CCSD(T)//ωB97X-D3(BJ) predicts that the gas-phase dissociative electron attachment e⁻ + B(OEt)3 → B(OEt)2 + OEt⁻ (remark: not checked against measurements) has a thermodynamic threshold energy at 0 K of 4.19 eV. ωB97M-V//ωB97X-D3(BJ) predicts that the gas-phase dissociative ionization e⁻ + SbH2(NEt2) → SbH2 + NEt2⁺ (rearranged) + 2 e⁻ (remark: not checked against measurements) has a thermodynamic threshold energy at 0 K of 7.05 eV. ωB97M-V//ωB97X-D3(BJ) predicts that the gas-phase dissociative ionization e⁻ + NbO(OH)(OiPr)2 → NbO(OH)(OiPr) + OiPr⁺ (rearranged) + 2 e⁻ (remark: not checked against measurements) has a thermodynamic threshold energy at 0 K of 10.24 eV. CCSD(T)//ωB97X-D3(BJ) predicts that the gas-phase dissociative electron attachment e⁻ + GaMe3(NHMe2) → GaMe3⁻ + HNMe2 (remark: not checked against measurements) has a thermodynamic threshold energy at 0 K of 1.06 eV. r²SCAN-D4//ωB97X-D3(BJ) predicts that the gas-phase ion-pair formation e⁻ + ZrCl3(hfac) → ZrCl3⁺ + hfac⁻ + e⁻ (hfac: hexafluoroacetylacetonato) (remark: not checked against measurements) has a thermodynamic threshold energy at 0 K of 8.81 eV. ωB97M-V//ωB97X-D3(BJ) gives the gas-phase dissociative ionization e⁻ + Fe(C6H6)(C4H6) → Fe(C6H6) + 1,3-C4H6⁺ + 2 e⁻ (ligand: butadiene) (remark: not checked against measurements; the double hybrid and the other functionals disagree; spin-contaminated) a thermodynamic threshold energy at 0 K of 10.86 eV. B2GP-PLYP-D3(BJ)//ωB97X-D3(BJ) gives the gas-phase ion-pair formation e⁻ + LaPhCl2 → LaCl2⁺ + Ph⁻ + e⁻ (remark: not checked against measurements) a thermodynamic threshold energy at 0 K of 8.32 eV. r²SCAN-D4//ωB97X-D3(BJ) predicts that the gas-phase dissociative electron attachment e⁻ + Al(OH)(Me-amd)2 → Al(Me-amd)2 + OH⁻ (Me-amd: N,N'-dimethylacetamidinato) (remark: not checked against measurements) has a thermodynamic threshold energy at 0 K of 3.82 eV. ωB97M-V//ωB97X-D3(BJ) predicts that the gas-phase dissociative ionization e⁻ + S(OtBu)2 → S(OtBu) + OtBu⁺ (rearranged) + 2 e⁻ (remark: not checked against measurements) has a thermodynamic threshold energy at 0 K of 8.62 eV. r²SCAN-D4//ωB97X-D3(BJ) gives dissociative ionization of gaseous ScCl₂(NiPr₂) by electron impact to give rearranged ScCl(NiPr₂)⁺, neutral Cl and 2 outgoing electrons (remark: not checked against measurements) a thermodynamic threshold energy at 0 K of 10.92 eV. B2GP-PLYP-D3(BJ)//ωB97X-D3(BJ) gives the W(PF₃)₃⁻ + PF₃ channel of dissociative attachment to W(PF₃)₄ in the gas phase (remark: not checked against measurements) a thermodynamic threshold energy at 0 K of -0.35 eV. PBE0-D3(BJ)//ωB97X-D3(BJ) gives the gas-phase dissociative electron attachment e⁻ + AsH(OiPr)2 → AsH(OiPr) + OiPr⁻ (remark: not checked against measurements) a thermodynamic threshold energy at 0 K of 1.37 eV. ωB97M-V//ωB97X-D3(BJ) predicts that the gas-phase DI process e⁻ + MoF₅(NiPr₂) → 2e⁻ + MoF₅⁺ + NiPr₂ (remark: not checked against measurements) has a thermodynamic threshold energy at 0 K of 12.03 eV. CCSD(T)//ωB97X-D3(BJ) gives the gas-phase dissociative ionization e⁻ + InMe2(NEtMe) → InMe(NEtMe)⁺ + CH3 + 2 e⁻ (remark: not checked against measurements) a thermodynamic threshold energy at 0 K of 8.65 eV. ωB97M-V//ωB97X-D3(BJ) gives the gas-phase ion-pair formation e⁻ + Hf(NMe2)3(OAc) → Hf(NMe2)2(OAc)⁺ + NMe2⁻ + e⁻ (remark: not checked against measurements) a thermodynamic threshold energy at 0 K of 8.57 eV. PBE0-D3(BJ)//ωB97X-D3(BJ) gives the gas-phase dissociative ionization e⁻ + In(NMe2)2 → In(NMe2) + NMe2⁺ (rearranged) + 2 e⁻ (remark: not checked against measurements) a thermodynamic threshold energy at 0 K of 6.48 eV. ωB97M-V//ωB97X-D3(BJ) gives the gas-phase dissociative ionization e⁻ + GaMe(SMe) → GaMe + SMe⁺ (rearranged) + 2 e⁻ (remark: not checked against measurements) a thermodynamic threshold energy at 0 K of 9.60 eV. PBE0-D3(BJ)//ωB97X-D3(BJ) gives electron-impact ionization of gaseous GeH₃(hmds) with loss of the hmds ligand as a neutral, giving GeH₃⁺ and 2 outgoing electrons (hmds: bis(trimethylsilyl)amido) (remark: not checked against measurements) a thermodynamic threshold energy at 0 K of 11.67 eV. r²SCAN-D4//ωB97X-D3(BJ) gives the gas-phase dissociative ionization e⁻ + BMe3(OMe2) → BMe3⁺ + Me2O + 2 e⁻ (remark: not checked against measurements) a thermodynamic threshold energy at 0 K of 9.62 eV. ωB97M-V//ωB97X-D3(BJ) predicts that the gas-phase dissociative ionization e⁻ + SbCl3(SMe2) → SbCl2(SMe2) + Cl⁺ + 2 e⁻ (remark: not checked against measurements) has a thermodynamic threshold energy at 0 K of 16.39 eV. B2GP-PLYP-D3(BJ)//ωB97X-D3(BJ) gives the gas-phase DI process e⁻ + Cr(CO)₅(OH₂) → 2e⁻ + Cr(CO)₄(OH₂)⁺ + CO (remark: not checked against measurements; the double hybrid and the other functionals disagree; a ground state's spin is unsure; spin-contaminated) a thermodynamic threshold energy at 0 K of 9.91 eV. PBE0-D3(BJ)//ωB97X-D3(BJ) predicts that the gas-phase dissociative ionization e⁻ + Ti(NHMe)(NMe2)3 → Ti(NMe2)3⁺ + NHMe + 2 e⁻ (remark: not checked against measurements) has a thermodynamic threshold energy at 0 K of 9.05 eV. r²SCAN-D4//ωB97X-D3(BJ) predicts that the gas-phase dissociative ionization e⁻ + Mo(CO)5(SMe2) → Mo(CO)4(SMe2) + CO⁺ + 2 e⁻ (remark: not checked against measurements) has a thermodynamic threshold energy at 0 K of 15.48 eV. r²SCAN-D4//ωB97X-D3(BJ) gives the gas-phase ion-pair formation e⁻ + Zr(SiH3)(NMe2)3 → Zr(SiH3)(NMe2)2⁻ + NMe2⁺ (rearranged) + e⁻ (remark: not checked against measurements) a thermodynamic threshold energy at 0 K of 9.14 eV. r²SCAN-D4//ωB97X-D3(BJ) predicts that the gas-phase dissociative electron attachment e⁻ + RuH(iPr-amd)(CO)2 → Ru(iPr-amd)(CO)2 + H⁻ (iPr-amd: N,N'-diisopropylacetamidinato) (remark: not checked against measurements) has a thermodynamic threshold energy at 0 K of 2.15 eV. ωB97M-V//ωB97X-D3(BJ) gives the gas-phase dissociative ionization e⁻ + W(CO)5(NMe3) → W(CO)4(NMe3) + CO⁺ + 2 e⁻ (remark: not checked against measurements) a thermodynamic threshold energy at 0 K of 15.86 eV. PBE0-D3(BJ)//ωB97X-D3(BJ) gives the gas-phase dissociative electron attachment e⁻ + TeCl(NEt2) → Te(NEt2) + Cl⁻ (remark: not checked against measurements) a thermodynamic threshold energy at 0 K of -0.77 eV. PBE0-D3(BJ)//ωB97X-D3(BJ) predicts that the gas-phase dissociative electron attachment e⁻ + PtHMe(cod) → PtHMe⁻ + cod (cod: 1,5-cyclooctadiene) (remark: not checked against measurements) has a thermodynamic threshold energy at 0 K of 1.78 eV. ωB97M-V//ωB97X-D3(BJ) predicts that the gas-phase channel e⁻ + WCl₅·C4H8O → WCl₅ + C4H8O•⁺ + 2 e⁻ (thf: tetrahydrofuran) (remark: not checked against measurements) has a thermodynamic threshold energy at 0 K of 10.32 eV. r²SCAN-D4//ωB97X-D3(BJ) gives the gas-phase dissociative ionization e⁻ + LaCl2(OtBu) → LaCl(OtBu)⁺ + Cl + 2 e⁻ (remark: not checked against measurements) a thermodynamic threshold energy at 0 K of 10.44 eV. CCSD(T)//ωB97X-D3(BJ) predicts that ion-pair production in the gas phase (e + Co(SiH₃)(CO)₃ → CO⁺ + Co(SiH₃)(CO)₂⁻ + e) (remark: not checked against measurements; some of this molecule's thresholds have a large triples correction; spin-contaminated) has a thermodynamic threshold energy at 0 K of 14.14 eV. PBE0-D3(BJ)//ωB97X-D3(BJ) gives the gas-phase ion-pair formation e⁻ + Sc(NH2)(NEtMe)2 → Sc(NEtMe)2⁺ (rearranged) + NH2⁻ + e⁻ (remark: not checked against measurements) a thermodynamic threshold energy at 0 K of 8.46 eV.